WN (tungsten mononitride) (space group Pm-3m, No. 221), chromium interstitial
functional: r2SCAN
Cr Bader charge: 1.53 e
Cr site moment, m(Cr): 2.35 Bohr magnetons
defect relaxation volume: 7.7 Å3
closest Cr-N contact: 2.02 Å

Ta4N5 (space group I4/m, No. 87), Cr_{i} diffusion
functional: r2SCAN
Bader charge on Cr in the most stable configuration: 1.49 e
magnetic moment of Cr in the lowest-energy state: 2.23 Bohr magnetons
defect-induced volume change upon relaxation, lowest-energy state: 3.9 Å3
closest Cr-N contact in the lowest-energy structure: 2.10 Å

Ta (tantalum) (space group P4_2/mnm, No. 136), substitutional chromium, most stable of the symmetry-inequivalent sites
functional: r2SCAN
Cr Bader charge: -0.29 e
Cr site moment, m(Cr): 1.53 Bohr magnetons
defect relaxation volume: -6.4 Å3
closest Cr-Ta contact: 2.68 Å

IrO2 (space group P42/mnm), Cr migration by the interstitial mechanism
functional: r2SCAN
net Bader charge of the Cr atom in the transition state: 1.67 e
transition-state chromium magnetic moment: 2.27 Bohr magnetons
defect relaxation volume in the saddle-point configuration: 11.4 Å3
shortest Cr–O separation in the transition-state geometry: 1.90 Å
shortest Cr–Ir separation in the transition-state geometry: 2.42 Å